At the r2SCAN+rVV10 level, ThGaBi (Cmcm) shows a calculated bandgap of 0.0 eV.
At the r2SCAN+rVV10 level, Pt₂Ag₃ (P6₃/mmc) shows a magnetic moment of 0.0 μB/atom.
According to r2SCAN meta-GGA, LiPtGe (P6₃/mmc) has a V/N of 15 Å3/atom.
According to r2SCAN+rVV10, Cs₂AgSbI₆ (caesium silver antimony iodide) (R3̄) has a V/N of 42 Å3/atom.